When an unsupported 8-cation-layer HfO2 (201) slab cleaved from the antipolar Pbca phase (3 adsorbed H2O per face per 74 Å² surface unit cell, indices based on a 10.0 × 5.2 × 5.0 Å unit cell) is calculated with PBEsol on r2SCAN+rVV10 geometries (remark: not checked against measurements), the energy relative to the bulk monoclinic (P21/c) phase and free H2O at 0 K is 182.5 meV per cation and the energy of the crystal that it was cut from relative to the bulk monoclinic (P21/c) phase is 42.3 meV per cation.